Formula	Symmetry	Case	Functional	d_min(Mg–Te), q = +1 [Å]	off-center displacement of Mg (charge state +1) [Å]	d_min(Mg–Te), q = -2 [Å]	off-center displacement of Mg (charge state -2) [Å]
2H-MoTe2	P63/mmc	Mg on Mo's site	r2SCAN+rVV10	2.79	0.28	2.81	0.07